DFT results

1. RbBa2Cr2Cl11 (I4/mmm): r2SCAN+U+rVV10 size of the Ba NMR quadrupolar coupling C_Q 16.7 MHz, highest Ba NQR frequency 8.36 MHz, zz component of the Cr electric-field-gradient tensor in its principal axis system 1.63 ×10²¹ V/m², η_Q(Cr) 0.00, size of the Cr NMR quadrupolar coupling C_Q 5.90 MHz, highest Cr NQR frequency 2.95 MHz
2. Cs2ZrAg2Po4 (C222): r2SCAN+rVV10 size of the Zr NMR quadrupolar coupling C_Q 1.66 MHz, highest Zr NQR frequency 0.494 MHz, zz component of the Po electric-field-gradient tensor in its principal axis system 31.6 ×10²¹ V/m², η_Q(Po) 0.92
3. C12H26Cl2N2O2 (P-1): r2SCAN+rVV10 size of the N NMR quadrupolar coupling C_Q 1.17 MHz, highest N NQR frequency 1.16 MHz, zz component of the Cl electric-field-gradient tensor in its principal axis system 1.53 ×10²¹ V/m², η_Q(Cl) 0.62, size of the Cl NMR quadrupolar coupling C_Q 3.03 MHz, highest Cl NQR frequency 1.61 MHz
4. LaInS2 (P63/mmc): r2SCAN+rVV10 size of the In NMR quadrupolar coupling C_Q 44.7 MHz, highest In NQR frequency 7.46 MHz, zz component of the S electric-field-gradient tensor in its principal axis system 0.95 ×10²¹ V/m², η_Q(S) 0.00, size of the S NMR quadrupolar coupling C_Q 1.60 MHz, highest S NQR frequency 0.798 MHz
5. HfZr3C3N (R3m): DFT-r2SCAN size of the N NMR quadrupolar coupling C_Q 0.420 MHz, highest N NQR frequency 0.315 MHz
6. Ta2NiTe5 (Cmcm): r2SCAN+rVV10 size of the Ta NMR quadrupolar coupling C_Q 778 MHz, highest Ta NQR frequency 167 MHz
7. Sc2Ni2Si (Immm): DFT-r2SCAN size of the Ni NMR quadrupolar coupling C_Q 19.8 MHz, highest Ni NQR frequency 9.88 MHz, zz component of the Si electric-field-gradient tensor in its principal axis system 2.65 ×10²¹ V/m², η_Q(Si) 0.79
8. Sr3CrSbO7 (I4mm): r2SCAN+U size of the Sb NMR quadrupolar coupling C_Q 235 MHz, highest Sb NQR frequency 70.6 MHz
9. RbGeSbSe3 (P21/m): r2SCAN+rVV10 size of the Ge NMR quadrupolar coupling C_Q 38.7 MHz, highest Ge NQR frequency 6.43 MHz, zz component of the Sb electric-field-gradient tensor in its principal axis system 0.99 ×10²¹ V/m², η_Q(Sb) 0.78, size of the Sb NMR quadrupolar coupling C_Q 13.0 MHz, highest Sb NQR frequency 3.56 MHz
10. GdMn2Ge2 (I4/mmm): DFT-r2SCAN size of the Mn NMR quadrupolar coupling C_Q 3.28 MHz, highest Mn NQR frequency 0.910 MHz, zz component of the Ge electric-field-gradient tensor in its principal axis system 9.12 ×10²¹ V/m², η_Q(Ge) 0.19, size of the Ge NMR quadrupolar coupling C_Q 43.2 MHz, highest Ge NQR frequency 7.18 MHz
11. MoMn4Zn (F-43m): DFT-r2SCAN size of the Mn NMR quadrupolar coupling C_Q 28.8 MHz, highest Mn NQR frequency 7.94 MHz, zz component of the Zn electric-field-gradient tensor in its principal axis system -0.48 ×10²¹ V/m², η_Q(Zn) 0.00, size of the Zn NMR quadrupolar coupling C_Q 1.42 MHz, highest Zn NQR frequency 0.427 MHz
12. Ti3MoZn2 (P4/mmm): DFT-r2SCAN size of the Zn NMR quadrupolar coupling C_Q 3.57 MHz, highest Zn NQR frequency 1.01 MHz
13. CuMoO4 (Cmcm): r2SCAN+U size of the Mo NMR quadrupolar coupling C_Q 1.57 MHz, highest Mo NQR frequency 0.463 MHz
14. SrRuRhGe2 (I-4m2): DFT-r2SCAN size of the Ru NMR quadrupolar coupling C_Q 19.5 MHz, highest Ru NQR frequency 5.86 MHz, zz component of the Rh electric-field-gradient tensor in its principal axis system 3.27 ×10²¹ V/m², η_Q(Rh) 0.00, zz component of the Ge electric-field-gradient tensor in its principal axis system 8.11 ×10²¹ V/m², η_Q(Ge) 0.52
15. Ba3LaTc2O9 (P63/mmc): DFT-r2SCAN size of the Tc NMR quadrupolar coupling C_Q 7.53 MHz, highest Tc NQR frequency 1.25 MHz
16. SrMnO4 (P21/c): r2SCAN+U size of the Mn NMR quadrupolar coupling C_Q 74.7 MHz, highest Mn NQR frequency 21.0 MHz
17. BaCu(SeO3)2 (P21/c): r2SCAN+U size of the Cu NMR quadrupolar coupling C_Q 79.5 MHz, highest Cu NQR frequency 39.8 MHz
18. RbCuHfTe2S (Cmcm): r2SCAN+rVV10 size of the Cu NMR quadrupolar coupling C_Q 15.8 MHz, highest Cu NQR frequency 8.59 MHz, zz component of the Hf electric-field-gradient tensor in its principal axis system -6.30 ×10²¹ V/m², η_Q(Hf) 0.03, size of the Hf NMR quadrupolar coupling C_Q 514 MHz, highest Hf NQR frequency 110 MHz
19. Hf2CuIn (I4/mmm): DFT-r2SCAN size of the In NMR quadrupolar coupling C_Q 6.54 MHz, highest In NQR frequency 1.09 MHz
20. CuSH (P21): r2SCAN+rVV10 size of the H NMR quadrupolar coupling C_Q 0.133 MHz, highest H NQR frequency 0.101 MHz, zz component of the S electric-field-gradient tensor in its principal axis system 12.8 ×10²¹ V/m², η_Q(S) 0.43, size of the S NMR quadrupolar coupling C_Q 21.6 MHz, highest S NQR frequency 11.1 MHz
21. BaMg2F8 (C2/m): DFT-r2SCAN size of the Mg NMR quadrupolar coupling C_Q 6.77 MHz, highest Mg NQR frequency 1.88 MHz
22. BaCuZnF7 (P21/c): DFT-r2SCAN size of the Cu NMR quadrupolar coupling C_Q 8.72 MHz, highest Cu NQR frequency 4.40 MHz, zz component of the Zn electric-field-gradient tensor in its principal axis system -4.56 ×10²¹ V/m², η_Q(Zn) 0.10, size of the Zn NMR quadrupolar coupling C_Q 13.5 MHz, highest Zn NQR frequency 4.03 MHz
23. Hf2GeP (P63/mmc): DFT-r2SCAN size of the Ge NMR quadrupolar coupling C_Q 10.2 MHz, highest Ge NQR frequency 1.70 MHz, zz component of the P electric-field-gradient tensor in its principal axis system 0.52 ×10²¹ V/m², η_Q(P) 0.00
24. CuScTiS4 (Imma): DFT-r2SCAN size of the Sc NMR quadrupolar coupling C_Q 5.04 MHz, highest Sc NQR frequency 1.07 MHz, zz component of the Ti electric-field-gradient tensor in its principal axis system -1.90 ×10²¹ V/m², η_Q(Ti) 0.69, size of the Ti NMR quadrupolar coupling C_Q 11.3 MHz, highest Ti NQR frequency 2.31 MHz